DFT results

orthorhombic Bi2Se3 in Pnma by DFT-PBE => hole mass (harmonic mean over directions) 0.597 m_e [expt.: Bi2Se3 (R-3m): hole mass 0.125 m_e]
Mo2SeS3, isolated sheet, -2.4% uniaxial strain along a shortest lattice vector by DFT-PBEsol => hole mass (harmonic mean over directions) 0.625 m_e, energy relative to the unstrained cell 7.509 meV/atom, uniaxial stress, positive in tension -3.439 N/m
monoclinic Ta2O5 (tantalum pentoxide) in Cm, +4.5% shear strain between [010] and [001] by DFT-PBEsol (remark: doubtful) => hole mass (harmonic mean over directions) 2.349 m_e
rhombohedral Al2AsSb in R3m by PBEsol+D3 => hole mass (harmonic mean over directions) 0.191 m_e
W2MoO9 in Cmmm, +1.6% biaxial strain in the (001) plane by DFT-PBEsol (remark: doubtful: the gap is so narrow that the bands may be inverted) => hole mass (harmonic mean over directions) 1.885 m_e
NaLi3C2O6 in C2/m, at 4 GPa by GLLB-SC (remark: doubtful) => hole mass (harmonic mean over directions) 2.697 m_e
cubic Cs2PtI6 (cesium platinum iodide) in Fm-3m, +0.8% biaxial strain in the (111) plane by DFT-PBEsol (remark: doubtful) => hole mass (harmonic mean over directions) 0.779 m_e
monoclinic BaTiO2S in Pm by DFT (r2SCAN) => hole mass (harmonic mean over directions) 0.729 m_e